Si: silicon with 3 Si and 1 H added, in charge state +1, structure e9d708 by r2SCAN meta-GGA → E − E_start -0.92 eV
HfO2: monoclinic HfO2 with 1 Al and 1 N added, and 1 Hf and 2 O removed, in charge state −2, structure 8310ba by PBEsol → E − E_start -0.09 eV